Crystal; Space group; Case; Theory; Remark; Result
adsorbate-free W(100); -; one impact of a neutral 8 eV He atom, θ = 0° from the surface normal, impact parameter b = 0.46 Å (W, top layer) and 1.80 Å (W, depth 1.5 Å), T_slab = 0 K, depth = 0 at the topmost host atom, negative above; r2SCAN molecular dynamics; one trajectory, not a mean; "distance from the projectile to its nearest atom (at 0.7 fs) 3.50 Å; distance from the projectile to its nearest atom (at 4 fs) 2.86 Å; distance from the projectile to its nearest atom (at 7.3 fs) 2.22 Å; distance from the projectile to its nearest atom (at 10.7 fs) 1.59 Å; distance from the projectile to its nearest atom (at 13.7 fs) 1.25 Å; distance from the projectile to its nearest atom (at 16.4 fs) 1.47 Å"
rutile SnO2; -; hydrogen interstitial defect, defect charge of +1; r²SCAN; such values missed their lab check; "initial-state O 1s binding-energy shift from the perfect crystal (one atom 1.0 Å from the defect's centre) 2.15 eV; initial-state O 1s binding-energy shift from the perfect crystal (one atom 2.1 Å from the defect's centre) 0.51 eV; initial-state O 1s binding-energy shift from the perfect crystal (mean over 2 atoms 2.3 Å from the defect's centre) 0.41 eV; initial-state O 1s binding-energy shift from the perfect crystal (mean over 2 atoms 2.5 Å from the defect's centre) 0.38 eV; initial-state O 1s binding-energy shift from the perfect crystal (one atom 3.0 Å from the defect's centre) 0.59 eV; initial-state O 1s binding-energy shift from the perfect crystal (mean over 2 atoms 3.4 Å from the defect's centre) 0.34 eV"
the reaction SiH2Br* → SiHBr* + H* on Si/Ti-terminated C54-TiSi2(131) (axes a < b < c); -; -; rev-vdW-DF2; "this method missed its lab check; the barrier may be too low, as DFT didn't follow the whole path"; activation barrier from the adsorbed reactant 0.45 eV
Ti(NH2)I2* + H* → Ti(NH2)I* + HI* step on the (100) surface of TiN with mixed N/Ti termination; -; -; rev-vdW-DF2; "this method missed its lab check; only an estimate, as no saddle converged; the top lies below the separated reactants or products"; activation barrier from the separately adsorbed reactants 1.75 eV
Cl-for-Ni substitution at the (011) twin boundary of MnP-structure NiSi; -; number of solute atoms per unit GB area = 1.51 nm⁻²; r2SCAN + Landauer transport; "this method missed its lab check on pure metals' clean boundaries; may not be converged"; "specific resistance added to the clean boundary's 0.36 fΩ m²; specific resistance 2.20 fΩ m²; mean electron reflection probability 55.3 %; Landauer conductance per area 0.2515 ×10¹⁵ S/m²"
GaN(0001), with NH2 on three in four of the top Ga atoms and NH3 on the rest; -; "surface N atom (bonded to 2 H and Ga; accepting 2 H bonds from N, donating 2 H bonds to N; level with the surface's top heavy atom; one of 9 alike)"; r2SCAN ΔSCF on r2SCAN+rVV10 geometries; "its lab check passed, but had no case like this; the slab has an unscreened polarization field"; "core-level N 1s binding energy (from the vacuum level, calibrated to one measured line) 401.86 eV; final-state (screening) part of the N 1s shift (relative to the substrate's own line) 1.31 eV"
Ru(0001) with its terrace covered by 1.0 F per nm²; -; etch step *RuO3 + *F → RuO3F(g) (the Ru is an adatom, and takes F from the terrace), surface unit cell of 1.01 nm²; r2SCAN+rVV10; "not checked against measurements; other bonds change too; the open-shell product is less sure"; reaction energy (to the separated products) 6.06 eV
IrF6* → IrF5* + F* on Ir(111) precovered with 7.8 Si/nm²; -; 1.03 nm² surface supercell; harmonic transition-state theory on RPBE//rev-vdW-DF2; "the surface itself rearranges; may be too fast, as any rise to the separated fragments isn't counted; further bonds break past the saddle"; log10 of the reaction probability per collision from the gas (300 °C) 0.0
Cl_Cu substitution at the (101)[010] STGB in θ-CuAl2; -; number of solute atoms per unit GB area = 1.08 nm⁻²; LAK + Landauer transport; "the same calculation in r2SCAN missed its lab check on pure metals' clean boundaries; a lower structure of the clean boundary exists"; "specific resistance added to the clean boundary's 0.217 fΩ m²; specific resistance 0.895 fΩ m²; mean electron reflection probability 46.1 %; Landauer conductance per area 0.5156 ×10¹⁵ S/m²"
the aqueous cleavage of the Si-C bond of Si(CH3)3-CH3 (a cluster model of a low-k organosilicate) by acid hydrolysis with H3O⁺; -; 3 further explicit waters, etchant at 1 mol/L, dissociative path; DLPNO-CCSD(T)/CBS//B3LYP-D4 plus ωB97M-V/SMD solvation; "this method missed its lab check; probably too high, as the hydronium must stay beside the bond"; "Gibbs energy of the reactant complex relative to the separated reactants (25 °C) 34.8 kJ/mol; Gibbs energy of the first transition state relative to the separated reactants (Si-C breaks and H transfer, 25 °C) 166.1 kJ/mol; Gibbs energy of the intermediate relative to the separated reactants (with the bond broken and nothing in its place, 25 °C) 137.2 kJ/mol; Gibbs energy of the second transition state relative to the separated reactants (Si-O forms and H transfer, 25 °C) 144.8 kJ/mol; Gibbs energy of the product complex relative to the separated reactants (25 °C) -51.1 kJ/mol"
InGaZnO4:Zr (R3m, 25% substitution on the Zn site, [Zr] = 3.1×10²¹ cm⁻³); -; crystalline, separate Ga and Zn layers, periodic dopants (q = 0), undoped r2SCAN cell, w/o SOC; LAK on r2SCAN geometries; the same calculation in HSE06 missed its lab check; "optical effective mass along c (undoped host with as many electrons in rigid bands) 1.04 m_e; optical effective mass perpendicular to c (undoped host with as many electrons in rigid bands) 0.694 m_e"
Ru at the Mo(110)/α-quartz SiO2(0001) coincidence interface with O-terminated SiO2; -; areal solute density 1/1.19 nm⁻², commensurate 17:6 surface cells, θ = 4.7°, ε(SiO2) = -0.9%, -4.3%; r²SCAN; "not checked against measurements; an idealized interface, with no sites tried inside the SiO2; the partner has distorted; the conductor would break within itself first; the fracture surfaces are metastable; the bare oxygen-rich face may have a lower form"; free-surface segregation energy from a substitutional site in bulk Mo (negative if bound) (solute on the Mo fracture surface) -2.12 eV
an isolated pair of neutral Na and Nb atoms; -; lowest electronic state found, classical scattering by the repulsive part of the potential, by centre-of-mass energy; scalar-relativistic LDA; not checked against measurements; "momentum-transfer cross section (at 100 eV) 3.39 Å²; momentum-transfer cross section (at 300 eV) 1.88 Å²; momentum-transfer cross section (at 1000 eV) 0.944 Å²; momentum-transfer cross section (at 3000 eV) 0.439 Å²"
aqueous cleavage of the Si-O bond of Si(OH)2(O⁻)-OSiH3 (a cluster model of SiO2 in an alkali) by HF with H3O⁺; -; 3 extra explicit H2O, [preassociated etchant] = 1 M, associative mechanism; PBE0-D3(BJ)/SMD//B3LYP-D4; this method missed its lab check; "Gibbs energy barrier at 25 °C (largest rise from the reactants or any minimum reached first) 38.4 kJ/mol; log10 of the Eyring rate per bond in s⁻¹ (25 °C, 1 mol/L of preassociated etchant) 6.1"
Mo(100) slab, initially bare, with Cl surface coverage of 7.6 atoms per square nanometre; -; reaction 1/2 Cl2(g) → Cl(surface), surface unit cell of 0.79 nm²; rev-vdW-DF2//r2SCAN+rVV10; "r2SCAN+rVV10 missed its lab check; r2SCAN+rVV10's magnetism here may be an artefact"; "mean reaction energy (from zero up to this coverage) -3.02 eV; mean reaction energy (from 5.1 per nm² up to this coverage) -2.75 eV"
amorphous InGaZnO_x (In/Ga/Zn molar ratio 1/1/4); -; "O atom (bonded to 1 In and 3 Zn; 3.22 Å from the defect) at an O vacancy (charge +2; the missing O was bonded to 1 In and 3 Zn; nearest metals In at 1.6 Å, Zn at 2.5 Å, Zn at 2.5 Å, Zn at 2.7 Å and Ga at 3.0 Å)"; HSE06 on r2SCAN geometries; "such values missed their lab check; a learned potential made the glass"; quadrupole coupling C_Q of ¹⁷O -2.62 MHz
TaCl5 adsorbed on hydroxylated monoclinic ZrO2(-111), with 4.5 bridging OH per nm²; -; coverage 0.75 per nm², intact; RPBE-D3//r2SCAN+rVV10; "not checked against measurements; a bond of the surface opens"; adsorption energy (negative if bound) -2.41 eV
P–In pair (neutral atoms, isolated); -; lowest state found, E(AB) − E(A) − E(B); scalar-relativistic Hartree-Fock; not checked against measurements; "interaction energy (1.2 Å apart) 50.13 eV; interaction energy (1.3 Å apart) 34.11 eV; interaction energy (1.4 Å apart) 23.38 eV; interaction energy (1.5 Å apart) 15.99 eV; interaction energy (1.6 Å apart) 10.87 eV; interaction energy (1.8 Å apart) 4.762 eV"
an isolated pair of neutral Ar and Co atoms; -; lowest electronic state found, head-on collision, by centre-of-mass energy; scalar-relativistic LDA; not checked against measurements; "distance of closest approach (at 1000 eV) 0.4873 Å; distance of closest approach (at 3000 eV) 0.3265 Å"
one Ca atom dissolved in the fluorosilicate dielectric (SiOF) with 7% F; -; total charge +2, sample mean over the set of cells; r²SCAN; the glass is a bond-switching model; "Bader charge of Ca (at the transition state of migration) 1.74 e; net spin moment (at the transition state of migration) 0 μB; distance from Ca to its nearest atom (at the transition state of migration) 2.23 Å; strain energy of the glass (at the transition state of migration) 1.59 eV"
GaN (P63mc) with S on 2.08% of the N sites (9.2×10²⁰ cm⁻³); -; periodic array of neutral dopants, at the undoped r2SCAN lattice, no spin-orbit coupling; LAK on r2SCAN geometries; not checked against measurements; Fermi level above the conduction band edge 1.119 eV
free-standing α-Al2O3(01-12) slab (corundum, R-3c) with 8 cation layers; -; indexing cell 4.8 Å × 4.8 Å × 13.0 Å, HF uptake of 1 per 24 Å² per side; r2SCAN+rVV10; "not checked against measurements; sensitive to the arrangement of H; the k-mesh can miss a band edge"; electron affinity (from the bulk band edge, mean of both faces) 1.51 eV
gas-phase dissociative ionization e⁻ + WCp(CO)2(NO) → W(CO)2(NO) + Cp⁺ + 2 e⁻; -; -; B2GP-PLYP-D3(BJ)//ωB97X-D3(BJ); "not checked against measurements; spin-contaminated"; thermochemical threshold energy at 0 K 14.39 eV
cubic MgO (magnesium oxide); Fm-3m; manganese atom occupying a magnesium lattice site, charge state +2, 3 unpaired electrons, free-carrier scattering neglected, defect concentration 1 × 10²⁰ cm⁻³; HSE06 (partly with r2SCAN force constants) + T-matrix and Boltzmann transport; "the same calculation in r2SCAN missed its lab check on dopants that give free carriers; the defect's scattering is probably a little low; leaves out scattering by the defect's spin or reorientation"; "reduction of the lattice thermal conductivity at 300 K 17 %; added thermal resistivity at 300 K 3.7 m K/kW"
hexagonal La2O3; -; manganese atom occupying a lanthanum lattice site, total magnetization (μB): 1 for q = +3, 2 for q = +2; HSE06 + one-dimensional multiphonon theory; "the spin is unsure; may be a broken-symmetry spin state; the host also self-traps holes; from an extrapolated curve; such values missed their lab check badly, and real capture can be far faster"; "direct multiphonon capture cross-section at 300 K (hole capture at charge +2) 1.6e-19 cm²; direct multiphonon capture cross-section at 150 K (hole capture at charge +2) 5.8e-21 cm²; direct multiphonon capture cross-section at 450 K (hole capture at charge +2) 7.3e-19 cm²; direct multiphonon capture coefficient at 300 K (hole capture at charge +2) 1.2e-12 cm³/s; activation energy of the capture cross-section near 300 K (hole capture at charge +2) 0.11 eV"
α-cristobalite SiO2(101) with 4.9 single silanols per nm²; -; "surface O atom (bonded to 2 Si, and to Hf of the adsorbate; 1.3 Å below the adsorbate-free surface's top heavy atom) beside intact adsorbed HfCl4, coverage 0.61 per nm²"; HSE06 ΔSCF on r2SCAN+rVV10 geometries; its lab check passed, but had no case like this; "core-level O 1s binding energy (from the vacuum level of the adsorbate-free surface, calibrated to one measured line) 538.97 eV; core-level O 1s binding-energy shift (relative to the substrate's own line) 1.01 eV"
transition state of the gas-phase ligand exchange Ir(EtCp)(chd) + Al(CH3)3 → Ir(CH3)(chd) + Al(EtCp)(CH3)2; -; "singlet path, step 2 of 2; chd: 1,3-cyclohexadiene"; ωB97X-D3(BJ); -; "Ir-C distance (bond that the reaction breaks) 3.05 Å; Ir-C Mayer bond order (bond that the reaction breaks) 0.08; Al-C distance (bond that the reaction breaks) 2.28 Å; Al-C Mayer bond order (bond that the reaction breaks) 0.65; Ir-C distance (bond that the reaction forms) 2.20 Å; Ir-C Mayer bond order (bond that the reaction forms) 0.48"
gas-phase dissociative ionization e⁻ + SiH2Me → SiHMe⁺ + H + 2 e⁻; -; -; ωB97M-V//ωB97X-D3(BJ); not checked against measurements; thermochemical threshold energy at 0 K 11.05 eV
a-InGaZnO4 (low density, 4.75 g/cc); -; "Ga atom (bonded to 4 O; 3.03 Å from the defect) at interstitial H (charge -1; as a hydroxyl; nearest metals Ga at 2.4 Å, In at 2.5 Å, In at 2.6 Å, In at 2.8 Å and Ga at 3.0 Å)"; r²SCAN; "such values missed their lab check; a learned potential made the glass; it may ionize in a larger cell; metals trap two of the electrons, and in HSE06 such forms are almost never as stable as charge +1; the sign means little, as η is near 1"; "quadrupole coupling C_Q of ⁷¹Ga -21.3 MHz; field-gradient asymmetry η 0.95"
homogeneous gas-phase protolytic reaction between Zn(C2H5)2 and HCOOH producing Zn(C2H5)(HCOO) and C2H6; -; -; r2SCAN-D4//ωB97X-D3(BJ); -; reaction enthalpy at 298 K -139.2 kJ/mol
a-In-Ga-O (cation ratio In:Ga = 1:2); -; "O atom (bonded to 1 In and 2 Ga; 2.65 Å from the defect) at an O vacancy holding two H (charge 0; as two H on metals; the missing O was bonded to 1 In and 2 Ga; nearest metals Ga at 1.9 Å, In at 2.4 Å, In at 3.1 Å, Ga at 3.3 Å and Ga at 3.4 Å)"; r²SCAN; "not checked against measurements; a learned potential made the glass; includes a lasting rearrangement of the glass; with the core hole its sign may differ"; "initial-state O 1s binding-energy shift (relative to its element's mean in the defect-free film) 0.06 eV; initial-state O 1s binding-energy shift (relative to the same atom without the defect) -0.06 eV"
hydrogenated amorphous silicon carbide (SiC:H) with 42% H (modelled as Si40C44H60); -; reaction Si-H + HCl → Si-Cl + H2 of one molecule with one Si-H bond, at one 1.48 Å bond picked as typical, with the attacked Si bonded to H at 1.48, C at 1.85, C at 1.87 and C at 1.89 Å, and the leaving H to 1 Si; PBE0-D3(BJ) on r2SCAN+rVV10 geometries; "the same calculation in r2SCAN+rVV10 missed its lab check on reaction energies; the glass is a bond-switching model"; reaction energy (from the free gas and the empty glass, with the by-product removed to the gas, negative if favourable) -0.54 eV